Calculated properties

compound, symmetry, system, functional, remark, result
alpha-Al2O3, "R-3c, No. 167", "H–C complex (H_i–C_Al), charge 0, atom: Al with 6 O at 1.77 to 2.23 Å, 2.7 Å from the defect", HSE06 ΔSCF on r2SCAN geometries, "such values missed their lab check, which had only other elements", Al 2p BE shift vs. pristine crystal 0.02 eV
amorphous ZrO2 on amorphous Al2O3, -, Al atom (bonded to 5 O at 1.82 to 1.97 Å; 1.6 Å from the defect's centre; 0.1 Å into the amorphous ZrO2 from the interface) at an O vacancy (charge +1; spin moment 1 μB; 1.7 Å into the amorphous ZrO2 from the interface) in a stack, PBEsol ΔSCF on HSE06 geometries, atoms' shifts narrowly missed their lab check; one small model of the interface; the mean of any spin-split line; includes a wider rearrangement of the stack; the carrier is trapped on other atoms nearby; the frozen core made Al's shifts 12% off in test molecules; includes this model's interface dipole, Al 2p XPS peak shift toward higher binding energy from the average position inside the amorphous Al2O3 before the defect is introduced 0.34 eV
all-amorphous Al2O3-on-SiO2 stack, -, Al atom (bonded to 6 O at 1.85 to 2.13 Å; 1.3 Å into the amorphous Al2O3 from the interface) in a stack, PBEsol ΔSCF on HSE06 geometries, atoms' shifts narrowly missed their lab check; one small model of the interface; the frozen core made Al's shifts 12% off in test molecules, EB − ⟨EB⟩ for Al 2p (average taken inside the amorphous Al2O3) 0.41 eV; initial-state contribution to the Al 2p core-level shift relative to the mean line inside the amorphous Al2O3 0.44 eV; screening contribution to the Al 2p binding energy shift relative to the average in the amorphous Al2O3 interior -0.03 eV
cubic AlAs, -, "O replacing As, charge -1, atom: Al with 1 O at 1.98 Å, 3 As at 2.62 to 2.86 Å and 1 Al at 2.75 Å, 2.0 Å from the defect", r2SCAN ΔSCF, "such values missed their lab check, which had only other elements", Al 2p BE shift vs. pristine crystal 0.04 eV; initial-state contribution to the Al 2p core-level shift relative to the perfect crystal 0.10 eV; ΔEB(Al 2p) due to final-state effects (vs. the pristine host) -0.06 eV
In0.5Ga0.5As(110)–Al2O3 interface structure, -, Al atom (bonded to 5 O at 1.78 to 1.95 Å; 5.3 Å into the amorphous Al2O3 from the interface) in a stack, r2SCAN ΔSCF on HSE06 geometries, atoms' shifts narrowly missed their lab check; one small model of the interface; the alloy is an ordered stand-in; the frozen core made Al's shifts 12% off in test molecules, EB − ⟨EB⟩ for Al 2p (average taken inside the amorphous Al2O3) 0.15 eV
Al0.25Ga0.75N/GaN(0001) with the Al0.25Ga0.75N coherently strained to the substrate, -, Al atom (bonded to 4 N at 1.90 to 1.91 Å; 3.4 Å from the defect's centre; 1.0 Å into the Al0.25Ga0.75N from the interface at the N face (000-1) of GaN) at interstitial H (charge +1; 0.2 Å into the GaN from the interface at the N face (000-1) of GaN) in a stack, r2SCAN ΔSCF on HSE06 geometries, atoms' shifts narrowly missed their lab check; one small model of the interface; the alloy is an ordered stand-in; the frozen core made Al's shifts 12% off in test molecules, Al 2p core-level shift (CLS) referenced to the same atom in the defect-free cell 0.37 eV
B4 ZnO, -, "vacancy–Al complex (V_Zn–Al_Zn), charge -1, atom: Al with 4 O at 1.73 to 1.80 Å, part of the defect", HSE06 ΔSCF on r2SCAN geometries, "such values missed their lab check, which had only other elements", Al 2p binding energy minus that of aluminum substituting for zinc in charge state +1 -1.06 eV
beta-Si3N4, -, "vacancy–Al complex (V_N–Al_Si), charge +2, on the N site with 3 Si at 1.73 Å, atom: Al with 3 N at 1.76 Å, part of the defect", HSE06 ΔSCF on r2SCAN geometries, "such values missed their lab check, which had only other elements", Al 2p binding energy minus that of aluminum substituting for silicon in charge state -1 2.43 eV
amorphous HfO2 on amorphous Al2O3, -, Al atom (bonded to 4 O at 1.82 to 2.01 Å; 1.6 Å from the defect's centre; 1.9 Å into the amorphous Al2O3 from the interface) at an O vacancy (charge 0; 0.3 Å into the amorphous Al2O3 from the interface) in a stack, PBEsol ΔSCF on HSE06 geometries, atoms' shifts narrowly missed their lab check; one small model of the interface; the frozen core made Al's shifts 12% off in test molecules, Al 2p core-level shift (CLS) referenced to the same atom in the defect-free cell -0.65 eV; contribution of initial-state effects to the aluminum 2p XPS shift compared with the same atom without the defect -0.02 eV; final-state term of ΔEB(Al 2p) relative to the same atom in the defect-free model -0.63 eV
monoclinic HfO2, "P21/c, No. 14", "vacancy–Al complex (V_O–Al_Hf), charge -1, on the O site with 4 Hf at 2.14 to 2.25 Å, atom: Al with 5 O at 1.85 to 2.05 Å, part of the defect", HSE06 ΔSCF on r2SCAN geometries, "such values missed their lab check, which had only other elements", Al 2p binding energy minus that of aluminum substituting for hafnium in charge state -1 -0.28 eV
rhombohedral LaAlO3, -, "O vacancy, charge +2, atom: Al with 5 O at 1.77 to 1.86 Å, 2.1 Å from the defect", HSE06 ΔSCF on r2SCAN geometries, "such values missed their lab check, which had only other elements", Al 2p BE shift vs. pristine crystal 0.30 eV
wurtzite AlN, -, "H–Ga complex (H_i–Ga_Al), charge +1, atom: Al with 4 N at 1.83 to 2.09 Å and 3 Al at 2.58 to 2.59 Å, 2.0 Å from the defect", HSE06 ΔSCF on r2SCAN geometries, "such values missed their lab check, which had only other elements", Al 2p BE shift vs. pristine crystal 0.94 eV